Computed values

[DFT-LDA] triclinic C4H6N4O3S2 (P-1): electron effective mass = 3.18 electron masses
[r²SCAN] orthorhombic ZnGaNO (Pca21), uniaxial [100] strain of -1.5%: electron effective mass = 0.19 electron masses
[optPBE-vdW] C4H6O2 (Fdd2), at 4 GPa: electron effective mass = 1.63 electron masses
[GGA-PBEsol] orthorhombic magnesium gallate (Pnma): electron effective mass = 0.26 electron masses
[r²SCAN] tetragonal LiCuSO4 (I-4): electron effective mass = 0.55 electron masses
[rev-vdW-DF2] orthorhombic sulfur (Cmcm), external pressure of 3 GPa: electron effective mass = 0.50 electron masses
[MGGAC] moganite (silica), uniaxial [100] strain of -3%: electron effective mass = 0.50 electron masses; vs measured: SiO2 (amorphous): electron mass 0.5 m_e (film, tunnelling effective mass, thermally grown thin oxide, Fowler-Nordheim tunnelling)
[r²SCAN+rVV10] monoclinic C5H8F4N2O (C2/c), under biaxial strain of +1.5% in the (001) plane: electron effective mass = 2.64 electron masses
[HSE] tetragonal Zn2HgS2Te (I-4m2): electron effective mass = 0.13 electron masses
[r²SCAN+rVV10] Ge2H2Cl4 (P21/c): electron effective mass = 1.91 electron masses
[rVV10] triclinic C16H22N2O4S (P1), external pressure of 2 GPa: electron effective mass = 1.01 electron masses
[r²SCAN+D3(BJ)-ATM] C4H2N4S4 (C2/c), at 1.5 GPa: electron effective mass = 2.68 electron masses